t-phase ZrO2 (P42/nmc) doped with 3.12% La (cation-site basis) and 1.56% Cl (anion-site basis), σ = 0, single SQS configuration, Zr31LaO63Cl by r2SCAN+rVV10 => average QTAIM atomic charge of O -1.34 e